DFT results

r2SCAN+rVV10 predicts that HfNbO4 in P-4m2 (remark: doubtful) has a density of electronic states g(E) within roughly 0.4 eV on either side of the Fermi level of 0.516 states/eV per atom.
WC predicts that a neutral Ru vacancy in RuCu2Al6 in P-3m1 (36-atom cell) has a density of electronic states g(E) within roughly 0.4 eV on either side of the Fermi level of 0.361 states/eV per atom.
DFT-PBEsol gives YInAsBr3 in Pmmm a density of electronic states g(E) within roughly 0.4 eV on either side of the Fermi level of 0.380 states/eV per atom and an alloy formation enthalpy from the P4/mmm parent compounds Y2AsBr3 and In2AsBr3 of -3.167 meV/atom.
rSCAN predicts that rhombohedral TaHfCN in #160 has a density of electronic states g(E) within roughly 0.4 eV on either side of the Fermi level of 0.276 states/eV per atom.
DFT (r2SCAN) gives WAl4 in P1 (remark: doubtful) a density of electronic states g(E) within roughly 0.4 eV on either side of the Fermi level of 0.262 states/eV per atom.
DFT-PBE predicts that neutral Mn on the Co site (Mn(Co)) in tetragonal MnCoNi6 intermetallic in #123 (32 atoms/cell) has a density of electronic states g(E) within roughly 0.4 eV on either side of the Fermi level of 1.123 states/eV per atom, a spin polarization near the Fermi level of -39.90 %, a total spin moment per cell of 37.77 μ_B and a maximum site-projected spin moment of 3.297 μ_B.
optB88-vdW gives Ta-site Nb (Nb(Ta)) in hexagonal tantalum tungsten sulfide (TaWS4) in #187 (on 1 of 4 sublattice sites) a density of electronic states g(E) within roughly 0.4 eV on either side of the Fermi level of 0.358 states/eV per atom.
DFT (LDA) predicts that a neutral Si vacancy in Ta2Si in I4/mcm (24-atom cell) has a density of electronic states g(E) within roughly 0.4 eV on either side of the Fermi level of 0.674 states/eV per atom.
DFT-PBEsol predicts that Si-site Zn (Zn(Si)) (next to 6 Si, 5 Ti and 1 W) in monoclinic Ti3WSi2Ge2 in #6 (on 1 of 8 sublattice sites) has a density of electronic states g(E) within roughly 0.4 eV on either side of the Fermi level of 0.594 states/eV per atom.
DFT-PBEsol predicts that hexagonal ordered Ta0.2Nb0.8N in #187 has a density of electronic states g(E) within roughly 0.4 eV on either side of the Fermi level of 0.149 states/eV per atom.
DFT (LDA) predicts that diamond-cubic Ge in #227 has a density of electronic states g(E) within roughly 0.4 eV on either side of the Fermi level of 0.039 states/eV per atom and a frequency of the highest optical mode at Γ in the computed cell of 294.1 1/cm.
DFT-PBEsol gives a neutral Al-site vacancy (V(Al)) in orthorhombic AlGaNP in #25 (32 atoms/cell) (remark: doubtful) a density of electronic states g(E) within roughly 0.4 eV on either side of the Fermi level of 0.151 states/eV per atom.
r2SCAN+D3(BJ) gives S-site Cl (Cl(S)) in hexagonal MoNbS2Se2 in #187 (on 1 of 8 sublattice sites) a density of electronic states g(E) within roughly 0.4 eV on either side of the Fermi level of 0.301 states/eV per atom.
GFN1-xTB (tight binding) predicts that a neutral Ge-on-Si antisite (site 5 of 5) in Ge6Si5C in P3m1 (36-atom cell) has a density of electronic states g(E) within roughly 0.4 eV on either side of the Fermi level of 0.160 states/eV per atom.
DFT-PBEsol gives triclinic Co3RhAg2Cu2 intermetallic in #1 a density of electronic states g(E) within roughly 0.4 eV on either side of the Fermi level of 0.958 states/eV per atom, a spin polarization near the Fermi level of -56.30 %, a maximum site-projected spin moment of 1.734 μ_B and an alloy formation enthalpy from the Cm parent compounds Co2AgCu and Rh2AgCu of -11.27 meV/atom.
DFT-PBE gives Co substituting for Ni (site 2 of 5) in MnFe3Ni12 in P4/mmm (8.33% Co) a density of electronic states g(E) within roughly 0.4 eV on either side of the Fermi level of 0.837 states/eV per atom, a spin polarization near the Fermi level of -38.70 %, a total spin moment per cell of 19.95 μ_B and a maximum site-projected spin moment of 3.070 μ_B.